Calculated properties

We ran LDA on InGa4AlNSb5 in Cm and found that its calculated band gap is 0.0 eV.
When Ga2Al5As7 in R3m is calculated with AM05, the calculated band gap is 1.3 eV.